When HfNb₃O₈ [Immm, orthorhombic] is calculated with r²SCAN, the cell volume per atom is 12 Å3/atom.
When Na₆SiWO₈ [P2, monoclinic] is calculated with GGA-PBEsol, the cell volume per atom is 12 Å3/atom.
We ran WC on Ru₂Co₂PdNi₃ [Pmm2, orthorhombic] and found that its cell volume per atom is 12 Å3/atom.
We ran RPBE on CuPt-ordered GaAs₀.₅Sb₀.₅ [R3m, rhombohedral] and found that its cell volume per atom is 28 Å3/atom.